First-principles data

Q: What does r2SCAN give for a Ga atom (bonded to 4 O; to 5 O without the defect; 2.29 Å from the defect) at an O vacancy (charge +2; the missing O was bonded to 2 In and 2 Ga; nearest metals Ga at 2.2 Å, Ga at 2.3 Å, In at 2.3 Å, In at 2.4 Å and Ga at 3.6 Å) in a-In-Ga-O (cation ratio In:Ga = 3:1) (remark: such values missed their lab check; a learned potential made the glass)?
A: The quadrupole coupling C_Q of ⁷¹Ga is 21.9 MHz and the field-gradient asymmetry η is 0.08.

Task: estimate the LAK on r2SCAN geometries result for a Ga atom (bonded to 5 O; 3.61 Å from the defect) at an O vacancy holding one H (charge -1; as H on metal; the missing O was bonded to 2 Ga and 2 Zn; nearest metals Zn at 1.6 Å, Ga at 1.8 Å, Ga at 2.1 Å, Zn at 2.2 Å and Ga at 3.2 Å) in a-Ga-Zn-O (cation ratio Ga:Zn = 5:1) (remark: such values missed their lab check; a learned potential made the glass; metals trap two of the electrons).
Answer: quadrupole coupling C_Q of ⁷¹Ga 20.4 MHz